First-principles data

transition-state theory on ωB97M-V//r²SCAN+rVV10 predicts that the reaction O-H* + MoO2Cl2 → O-MoO2Cl* + HCl on a-Ta2O5 (4.7 OH/nm²) (1.27 nm² cell, gas at 10 Pa) (remark: r2SCAN+rVV10 missed its lab check on sticking probabilities; a higher saddle may lie on the way; a lower path may exist; a proton moves first, over the path's highest saddle; includes a surface proton's move; one patch of a glass that a learned potential made; other bonds change too; the slab has a lower form; with estimated vibrations) has an Arrhenius activation energy of the surface reaction starting from the adsorbed state at 250 °C of 0.42 eV and a lg(k/s⁻¹) for the reaction starting from the adsorbed state, 250 °C of 8.8.
transition-state theory on r²SCAN+rVV10 gives the reaction O-H* + Hf(OtBu)4 → O-Hf(OtBu)3* + tBuOH (Hf(OtBu)4 = tetrakis(tert-butoxo)hafnium) at a full inhibitor layer of aniline (bound by aniline + OH* → C6H6N* + H2O; 4.2 per nm²), less one molecule per cell, on a-HfO2 (6.7 OH/nm²) (1.19 nm² cell, gas at 10 Pa) (remark: not checked against measurements; a surface atom is drawn up, over an unknown barrier; an unconfirmed saddle; crowded by its periodic images; one patch of a glass that a learned potential made; with estimated vibrations) an Arrhenius activation energy of the surface reaction starting from the adsorbed state at 250 °C of 1.50 eV, a log10 A (s⁻¹), reaction from the adsorbed state, 250 °C of 10.9 and a lg(k/s⁻¹) for the reaction starting from the adsorbed state, 250 °C of -3.5.
transition-state theory on rev-vdW-DF2//r²SCAN+rVV10 predicts that the reaction pyridine → C5H4N* + H* (by C-H scission) on bare Cu(111) surface (0.88 nm² cell, gas at 10 Pa) (remark: this method missed its lab check on sticking probabilities) has an Arrhenius activation energy of the surface reaction starting from the adsorbed state at 250 °C of 1.00 eV, a lg(k/s⁻¹) for the reaction starting from the adsorbed state, 250 °C of 3.0, a log kb (base 10, backward reaction, s⁻¹) at 250 °C of 6.3 and a base-10 logarithm of the reactive sticking coefficient, 250 °C of -7.0.
transition-state theory on HSE06-D3(BJ)//r²SCAN+rVV10 gives the reaction O-H* + SiH3Cl → O-SiH3* + HCl on methylated a-SiO2 representing SiOCH, with surface densities of 2.8 nm⁻² for Si-CH3 and 1.4 nm⁻² for OH (1.45 nm² cell, gas at 10 Pa) (remark: r2SCAN+rVV10 missed its lab check on sticking probabilities; one patch of a glass that a learned potential made; the slab may have a lower form) an Arrhenius activation energy of the surface reaction starting from the adsorbed state at 250 °C of 1.07 eV, a lg(k/s⁻¹) for the reaction starting from the adsorbed state, 250 °C of 1.1, a log kb (base 10, backward reaction, s⁻¹) at 250 °C of 1.0 and a base-10 logarithm of the reactive sticking coefficient, 250 °C of -9.9.
transition-state theory on HSE06-D3(BJ)//r²SCAN+rVV10 gives the reaction BCl3 → BCl2* + Cl* (with further changes of bonds, opening one of the surface's Si-Ge bonds) on dimerized (100) face of Si0.5Ge0.5 (2×1 reconstruction, every dimer atom singly Cl-terminated) (1.22 nm² cell, gas at 10 Pa) (remark: r2SCAN+rVV10 missed its lab check on sticking probabilities; one random arrangement of the alloy) an Arrhenius activation energy of the surface reaction starting from the adsorbed state at 250 °C of 1.88 eV, a lg(k/s⁻¹) for the reaction starting from the adsorbed state, 250 °C of -6.6 and a log10(r_fwd / s⁻¹) per site at 250 °C, reverse reaction neglected of -15.7.
transition-state theory on optB88-vdW//r²SCAN+rVV10 predicts that the reaction [C4H9O3P]H* + Ru(EtCp)2 → [C4H9O3P]Ru(EtCp)* + EtCpH (Ru(EtCp)2 = bis(ethylcyclopentadienyl)ruthenium) at a full inhibitor layer of butylphosphonic acid (bound by BuPO3H2 + H* → PC4H10O3* + H2; 5.1 per nm²), less one molecule per cell, on Si(100)-(2×1) with two H per dimer, one on each dimer atom (1.18 nm² cell, gas at 10 Pa) (remark: not checked against measurements; a higher saddle may lie on the way; with estimated vibrations) has an Arrhenius activation energy of the surface reaction starting from the adsorbed state at 250 °C of 3.93 eV, a lg(k/s⁻¹) for the reaction starting from the adsorbed state, 250 °C of -26.8, a log kb (base 10, backward reaction, s⁻¹) at 250 °C of -1.9 and a base-10 logarithm of the reactive sticking coefficient, 250 °C of -36.4.
transition-state theory on optB88-vdW//r²SCAN+rVV10 gives the reaction [C5H7O2]* + Ru(PhEt)(Et-chd) → [C5H7O2]Ru(PhEt)* + Et-chd (Ru(PhEt)(Et-chd) = (1-ethyl-1,4-cyclohexadiene)(ethylbenzene)ruthenium) at a full inhibitor layer of acetylacetone (enol) (bound by Hacac → C5H7O2* + ½ H2; 2.5 per nm²) on bare Ru(0001) (1.57 nm² cell, gas at 10 Pa) (remark: not checked against measurements; from a constrained structure, not a true saddle; the constraint may raise the top; the true top may be higher; with estimated vibrations) an Arrhenius activation energy of the surface reaction starting from the adsorbed state at 250 °C of 2.52 eV, a lg(k/s⁻¹) for the reaction starting from the adsorbed state, 250 °C of -9.2 and a base-10 logarithm of the reactive sticking coefficient, 250 °C of -17.5.
transition-state theory on rev-vdW-DF2//r²SCAN+rVV10 predicts that the reaction C5H7O2* + H2O → Hacac + OH* at a full inhibitor layer of acetylacetone (enol) (bound by Hacac + NH2* → C5H7O2* + NH3; 3.4 per nm²) on a-Si3N4 with an areal density of 4.3 per nm² for NH2 and 4.3 per nm² for NH (1.16 nm² cell, gas at 10 Pa) (remark: r2SCAN+rVV10 missed its lab check on layers' densities and losses; a higher saddle may lie on the way; its edge-sharing tetrahedra may be unusually reactive; one patch of a glass that a learned potential made; the slab has a lower form) has an Arrhenius activation energy of the surface reaction starting from the adsorbed state at 250 °C of 0.80 eV, a lg(k/s⁻¹) for the reaction starting from the adsorbed state, 250 °C of 3.1, a log kb (base 10, backward reaction, s⁻¹) at 250 °C of -2.4 and a base-10 logarithm of the reactive sticking coefficient, 250 °C of -9.9.
transition-state theory on r²SCAN+rVV10 gives the reaction [C5H7O2]* + Mo(NMe2)4 → NMe2* + [C5H7O2]Mo(NMe2)3* (Mo(NMe2)4 = tetrakis(dimethylamido)molybdenum) at a full inhibitor layer of acetylacetone (enol) (bound by Hacac → C5H7O2* + ½ H2; 3.4 per nm²), less one molecule per cell, on TiN(100) (clean surface) (1.78 nm² cell, gas at 10 Pa) (remark: not checked against measurements; an unconfirmed saddle; other bonds change too; with estimated vibrations) an Arrhenius activation energy of the surface reaction starting from the adsorbed state at 250 °C of 2.21 eV, a log10 A (s⁻¹), reaction from the adsorbed state, 250 °C of 8.0, a lg(k/s⁻¹) for the reaction starting from the adsorbed state, 250 °C of -13.3, a log kb (base 10, backward reaction, s⁻¹) at 250 °C of -1.5 and a log10(r_fwd / s⁻¹) per site at 250 °C, reverse reaction neglected of -22.2.
transition-state theory on optB88-vdW//r²SCAN+rVV10 predicts that the reaction OH* + Hacac → acac* + H2O (Hacac = acetylacetone (enol)) on amorphous WO3, OH coverage 4.1 nm⁻² (native WOx model) (1.46 nm² cell, gas at 10 Pa) (remark: r2SCAN+rVV10 missed its lab check on sticking probabilities; one patch of a glass that a learned potential made; with estimated vibrations) has an Arrhenius activation energy of the surface reaction starting from the adsorbed state at 250 °C of 1.34 eV, a lg(k/s⁻¹) for the reaction starting from the adsorbed state, 250 °C of 0.1 and a base-10 logarithm of the reactive sticking coefficient, 250 °C of -8.6.
transition-state theory on optB88-vdW//r²SCAN+rVV10 predicts that the reaction O-H* + Mo(NtBu)2(NMe2)2 → O-Mo(NtBu)2(NMe2)* + HNMe2 (Mo(NtBu)2(NMe2)2 = bis(tert-butylimido)bis(dimethylamido)molybdenum) at a full inhibitor layer of acetylacetone (enol) (bound by Hacac + OH* → C5H7O2* + H2O; 3.6 per nm²), less one molecule per cell, on a-Al2O3 (7.2 OH/nm²) (1.11 nm² cell, gas at 10 Pa) (remark: not checked against measurements; a lower path may exist; crowded by its periodic images; one patch of a glass that a learned potential made; the slab has a lower form; with estimated vibrations) has an Arrhenius activation energy of the surface reaction starting from the adsorbed state at 250 °C of 1.97 eV and a lg(k/s⁻¹) for the reaction starting from the adsorbed state, 250 °C of -10.5.
transition-state theory on HSE06-D3(BJ)//r²SCAN+rVV10 predicts that the reaction Ru(tmm)(CO)3 → Ru(tmm)(CO)2* + CO (Ru(tmm)(CO)3 = tricarbonyl(trimethylenemethane)ruthenium) at a full inhibitor layer of butanal (bound by butanal + H* → C4H9O*; 3.0 per nm²), less one molecule per cell, on hydroxylated m-ZrO2(-111), bridging OH coverage 4.5 nm⁻² (1.33 nm² cell, gas at 10 Pa) (remark: not checked against measurements; with estimated vibrations) has an Arrhenius activation energy of the surface reaction starting from the adsorbed state at 250 °C of 2.01 eV, a lg(k/s⁻¹) for the reaction starting from the adsorbed state, 250 °C of -6.3, a log kb (base 10, backward reaction, s⁻¹) at 250 °C of 10.4 and a base-10 logarithm of the reactive sticking coefficient, 250 °C of -15.1.
transition-state theory on optB88-vdW//r²SCAN+rVV10 predicts that the reaction [CH3O3S]* + MoCl5 → Cl* + [CH3O3S]MoCl4* at a full inhibitor layer of methanesulfonic acid (bound by MeSO3H → CH3SO3* + ½ H2; 5.9 per nm²), less one molecule per cell, on bare Mo(110) surface (1.54 nm² cell, gas at 10 Pa) (remark: not checked against measurements; each molecule is taken to wait as the bound ion; from a constrained structure, not a true saddle; the adsorbed precursor is ionized, so this holds only at about one per cell; the reference layer relaxed to a lower form; the top may be a constrained point on the way into the layer; with estimated vibrations) has an Arrhenius activation energy of the surface reaction starting from the adsorbed state at 400 °C of 1.91 eV, a lg(k/s⁻¹) for the reaction starting from the adsorbed state, 400 °C of -2.3 and a log10(r_fwd / s⁻¹) per site at 400 °C, reverse reaction neglected of -2.3.
transition-state theory on rev-vdW-DF2//r²SCAN+rVV10 gives the reaction MoO2Cl2 → MoO2Cl* + Cl* on TiC(100) (clean surface) (1.21 nm² cell, gas at 10 Pa) (remark: this method missed its lab check on sticking probabilities; the saddle may be that of another motion) an Arrhenius activation energy of the surface reaction starting from the adsorbed state at 250 °C of 1.07 eV, a lg(k/s⁻¹) for the reaction starting from the adsorbed state, 250 °C of 3.5, a log kb (base 10, backward reaction, s⁻¹) at 250 °C of 11.1 and a log10(r_fwd / s⁻¹) per site at 250 °C, reverse reaction neglected of 3.4.
transition-state theory on r²SCAN+rVV10 predicts that the reaction [C4H10O3P]H* + Hf(OtBu)4 → [C4H10O3P]Hf(OtBu)3* + tBuOH (Hf(OtBu)4 = tetrakis(tert-butoxo)hafnium) at a full inhibitor layer of butylphosphonic acid (bound by BuPO3H2 → PC4H10O3* + ½ H2; 5.4 per nm²), less one molecule per cell, on bare W(110) surface (1.48 nm² cell, gas at 10 Pa) (remark: not checked against measurements; a higher saddle may lie on the way; an inhibitor lifts off the surface, over an unknown barrier; an unconfirmed saddle; the reference layer relaxed to a lower form; with estimated vibrations) has an Arrhenius activation energy of the surface reaction starting from the adsorbed state at 250 °C of 1.13 eV, a log10 A (s⁻¹), reaction from the adsorbed state, 250 °C of 9.7, a lg(k/s⁻¹) for the reaction starting from the adsorbed state, 250 °C of -1.2 and a base-10 logarithm of the reactive sticking coefficient, 250 °C of -14.8.
transition-state theory on r²SCAN+rVV10 predicts that the reaction [C6H5N]H* + HfCl4 → [C6H5N]HfCl3* + HCl at a full inhibitor layer of aniline (bound by aniline → C6H6N* + ½ H2; 2.0 per nm²) on bare Co(0001) surface (1.47 nm² cell, gas at 10 Pa) (remark: not checked against measurements; from a constrained structure, not a true saddle; the true top may be higher; with estimated vibrations) has an Arrhenius activation energy of the surface reaction starting from the adsorbed state at 250 °C of 1.78 eV, a log10 A (s⁻¹), reaction from the adsorbed state, 250 °C of 13.1, a lg(k/s⁻¹) for the reaction starting from the adsorbed state, 250 °C of -4.0 and a base-10 logarithm of the reactive sticking coefficient, 250 °C of -1.7.